With ωB97X-D3(BJ), we obtain for the oxo-transfer reaction WO3 + CO → WO2 + CO2 in the gas phase (remark: spin-contaminated) a Δ_rS(298 K, 1 bar) of -0.4 J/(mol K) and a ΔZPVE from reactants to products of 8.2 kJ/mol.
Calculations on the gas-phase silylation RuCp2 + SiH4 → Ru(SiH3)Cp + CpH with ωB97X-D3(BJ) yield a Δ_rS(298 K, 1 bar) of 78.2 J/(mol K) and a ΔZPVE from reactants to products of 0.8 kJ/mol.